orthorhombic Cs6O2ClBr (space group Cmmm, #65), lattice fixed to that of Rb6O2ClBr / r2SCAN meta-GGA / bulk modulus: 35 GPa